formula  symmetry  case  functional  remark  result  experiment
PdMn₂Sc₃  P4/mmm, No. 123  -  DFT-PBEsol  -  polycrystalline transverse sound velocity 2.637 km/s; Debye temperature Θ_D from the average sound velocity 345.7 K  -
RuLaBa₂O₆  P-1, No. 2  +0.5% biaxial strain in the (100) plane  DFT-HSE06  not the ground state  cell length a 5.996 angstrom; cell length b 6.038 angstrom; c lattice constant 6.070 angstrom; mass density 6.503 g/cm³; mean distance to the closest neighbouring atom 2.154 angstrom; shortest Ba–neighbor distance in the first coordination shell 2.766 angstrom  -
K2Na2SeTe  P4mm  -  DFT (LDA)  -  C33 38.77 GPa; C44 11.28 GPa; VRH Poisson's ratio 0.276; polycrystalline longitudinal sound velocity 3.592 km/s; polycrystalline transverse sound velocity 1.998 km/s; Debye temperature Θ_D from the average sound velocity 214.6 K  -
LaYPt2  Amm2  -  DFT-PBEsol  -  DOS near E_F (about ±0.2 eV) 0.655 states/eV per atom; avg. Fermi velocity v_F 4.855 10⁵ m/s; Voigt–Reuss–Hill shear modulus 31.14 GPa; E_VRH 84.85 GPa; isotropically averaged Drude plasma energy 4.624 eV; (ρλ)_avg over directions 12.96 10⁻¹⁶ Ω m²  -
Mg₄RbP₂As  P4/mmm, No. 123  +3.6% uniaxial strain along [100], other dimensions held  DFT-HSE06  -  calculated smallest direct gap 2.057 eV; strain energy per atom 8.750 meV per atom; uniaxial stress (+ tensile, − compressive) 3.016 GPa  -
Fe₃N₂  I4/mmm, No. 139  +1.5% uniaxial strain along [100], other dimensions held  DFT-HSE06  not the ground state  DOS near E_F (about ±0.4 eV) 0.327 states/eV per atom; maximum spin magnetic moment on a single atom 3.769 μ_B; strain energy per atom 2.440 meV per atom; uniaxial stress (+ tensile, − compressive) 4.584 GPa  -
Hf2Ti2N3  Imm2  -  DFT-r2SCAN  -  electron-phonon resistivity at 300 K 37.8 μΩ cm  -
BeZn3Te4  P-43m  -3% biaxial strain in the (001) plane  DFT-PBEsol  -  atomic volume 25.6 Å^3/atom  -
ZnLi₂SiS₂Te₂  C2, No. 5  -  PET-OMat-S (machine-learned potential)  without LO-TO splitting  top zone-centre optical mode 485 cm-1  -
GaZn₂La₃  P4/mmm, No. 123  +0.75% biaxial strain in the (100) plane  DFT-r2SCAN  -  calculated band-gap energy 0.00 eV  -
Nb2CSi  Pmn21  -  DFT-HSE06  -  calculated band-gap energy 0.00 eV  -
AgPdY₂  Fm-3m, No. 225  -  BEEF-vdW  -  atomic volume 23.2 Å^3/atom  -
MoTiTaP₃  R3, No. 146  -  DFT-PBEsol  without LO-TO splitting  top zone-centre optical mode 400 cm-1  -
ordered AlP₀.₆As₀.₄  Imm2, No. 44  at 4 GPa  TPSSh  -  atomic volume 20.6 Å^3/atom  -
Zn₂BC₂  I4/mmm, No. 139  -  optB88-vdW  -  formation energy from the elements 0.62 eV/atom  -
D022 Al₃Ti  I4/mmm, No. 139  -  revTPSS  -  formation energy from the elements -0.41 eV/atom  formation enthalpy = -35 kcal/mol (298 K)